[PBEsol on HSE06 geometries] diamond cubic Si (space group Fd-3m), interstitial Fe next to interstitial H, charge 0, spin 3/2, about Cs symmetry, nucleus: Si with 4 Si at 2.34 to 2.42 Å and 1 Fe at 2.49 Å, 2.49 Å from the atom with the most spin: spin-up minus spin-down electron count in the atom's Voronoi cell = 0.063 electrons